Formula; Symmetry; Case; Theory; Result
Ca3Ag3In8; Immm, No. 71; -; r2SCAN; "mass per unit volume 6.65 g/cm³; formation energy ΔEcp relative to the most competing phases 18 meV per atom; cohesive energy per atom 2.82 eV/atom; total density of states (TDOS) at EF 0.24 per eV per atom"
kesterite Ag2ZnSiS4; -; -; an optimally tuned hybrid (PBE-based, with a spin-orbit correction); theoretical smallest vertical gap minus fundamental gap at the optimally tuned hybrid level 0.16 eV
Ag3GeO4; C2, No. 5; -; r2SCAN; average volume per atom 15 A^3/atom
MgCd2Se3; Imm2, No. 44; -; G0W0 from r²SCAN, before the exciton; one-shot GW bandgap before subtracting the exciton binding energy 2.59 eV
Y4CdS2; Cmcm; -; PBEsol; theoretical band gap 0.0 eV
LaMg6Ga2; P4/mmm; interstitial Si; r2SCAN; "interstitial silicon binding energy -1.22 eV; partial atomic volume of a single added Si atom 29.3 Å^3; change in total magnetic moment of the cell on adding one Si atom 0.00 μ_B"
Bi2TeS2; Pnma, No. 62; (100)-oriented surface; RPBE; E_ads(H) from RPBE 1.04 eV
Ba6ZrO8; Fm-3m, No. 225; -; the study of doping limits (r²SCAN, against HSE06's band edges); "n-type doping limit below the conduction band minimum -0.31 eV; Fermi-level limit for hole doping, measured upward from the top of the valence band 1.04 eV"